Computed values

monoclinic hafnium dioxide [#14], Ba atom occupying a Hf lattice site (BaHf), charge -2, atom: Hf with 7 O at 2.01 to 2.36 Å, 3.4 Å from the defect
functional: r2SCAN ΔSCF
remark: such values missed their lab check, which had only other elements; the frozen core may make Hf's shifts 10 to 20% too large
core-level Hf 4f binding-energy shift (relative to the perfect crystal): -0.63 eV
initial-state part of the Hf 4f shift (relative to the perfect crystal): -0.60 eV
final-state (screening) part of the Hf 4f shift (relative to the perfect crystal): -0.03 eV